{"formula": "La2Au3Zn2", "sg": "Cmcm, #63", "xc": "DFT (r2SCAN)", "absorption of a small sphere in water (400 to 700 nm) [μm²/μm³]": 24, "absorption of a small sphere in water (700 to 1350 nm) [μm²/μm³]": 4.8}
{"formula": "FrRuS2", "sg": "Immm", "xc": "hybrid DFT (HSE06)", "sizes of the largest moments within atomic spheres (Ru) [μB]": 1.25}